| Compound | Space group | Method | ΔEf [eV atom⁻¹] |
|---|---|---|---|
| BaPtAuIn | R3m | r²SCAN | -0.72 |
| C22H24Cl2N2O4 | P-1 | r²SCAN+rVV10 | -0.23 |